Crystal	Space group	Case	Method	Remark	net spin moment [μB/atom]	experiment
CaMnBi2	P4/nmm	-	DFT (LDA)	-	0.0	-
CoNiF4	Cmmm	ε_biax = +1.2% in the (001) plane	DFT-PBE	-	0.2	-
Pd4Ni3	R-3m	ε_biax = +1% in the (0001) plane	DFT-PBEsol	-	0.5	-
K2OsCl5Br	I4mm	-	RPBE	-	0.2	-
Hf2TiCrN4	P2/m	+3% biaxial (100) strain at constant perpendicular cell length	DFT-PBEsol	-	0.2	-
Sr3VMoO7	I4mm	-	DFT (r2SCAN)	doubtful	0.0	-
MnCu3	Cmmm	uniaxial [010] strain of +1.5%	DFT-PBE	not the ground state	0.9	-
MnFe2Al	R-3m	-	DFT (LDA)	doubtful	0.0	MnFe2Al (L2_1, Fm-3m): saturation moment per atom = 0.395 μB
Hf4RhNi	F-43m	-	DFT-PBE	-	0.0	-
Co3Au3Al2	Fmmm	-	DFT (r2SCAN)	-	0.5	-
Ti2VPtAl4	Pmmm	P = 4 GPa	DFT-PBE	-	0.3	-
CdNi2Br6	-	sheet	hybrid DFT (HSE06)	-	0.4	-